{"compound": "ordered Pb4MgTe0.5S2.5Se2", "space_group": "Amm2", "method": "r²SCAN", "remark": "doubtful: the cell and its end members may not have kept one structure", "energy of mixing ΔE_mix (reference states: Pb4MgS3Se2 and Pb4MgTe3Se2, both in space group I4mm) [meV atom⁻¹]": 23.77}